{"formula": "BiFrNa2", "case": "(010) thin film, thickness ≈ 8 Å, indices referred to the ordered cell, Li substituted for the outermost Na", "xc": "DFT (r2SCAN)", "ionization energy [eV]": 3.29}
{"formula": "rock-salt MgSe", "sg": "Fm-3m", "case": "Mn substituting for Mg, 1 in 27", "xc": "DFT (r2SCAN)", "net spin moment of the cell [μB]": 5, "largest spin moment on one atom [μB]": 4.553}
{"formula": "Cu2Nb", "sg": "#194", "case": "V_Cu⁰ defect (site 2 of 2), supercell of 36 atoms", "xc": "DFT (r2SCAN)", "density of states within about 0.4 eV of the Fermi level [states/eV per atom]": 1.079}
{"formula": "C6NbZr5", "sg": "#12", "case": "N_C defect (site 2 of 2), 1 out of 18", "xc": "rev-vdW-DF2", "remark": "doubtful: it includes the strain energy of another functional's geometry", "substitution energy [eV]": -2.06}